Computed values

the H-transfer step from adsorbed BH$_{2}$F to the Rh(100) surface, BH$_{2}$F* → BHF* + H* was studied in RPBE//rev-vdW-DF2 (remark: not checked against measurements), where its reaction energy for separately adsorbed reactants and products equals -0.96 eV. the dissociation step CH(a) → C(a) + H(a) on Ir(111) with a pre-existing adlayer of 3.9 N atoms per nm² (1.03 nm² cell) was studied in rev-vdW-DF2 (remark: not checked against measurements), where its reaction energy for separately adsorbed reactants and products equals 0.73 eV. the reaction CH3NCH2CH(CH3)O* → CH3CHCH2NCH3* + O* on Al/Cu-terminated θ-CuAl2(101) was studied in optB88-vdW//rev-vdW-DF2 (remark: not checked against measurements; the surface itself rearranges), where its reaction energy for separately adsorbed reactants and products equals -0.81 eV. Within rev-vdW-DF2, the reaction HI* → H* + I* on Ru(0001) precovered with 1.3 dmbd per nm² (1.59 nm² cell, dmbd: 2,3-dimethylbutadiene) (remark: not checked against measurements) is found to have a reaction energy for separately adsorbed reactants and products of -2.34 eV.